| compound | symmetry | method | mean atomic volume [Å³/atom] |
|---|---|---|---|
| TlTaS2 | P63/mmc | DFT-r2SCAN | 22.3 |
| NaTaSe2 | P63/mmc | r2SCAN+rVV10 | 19.9 |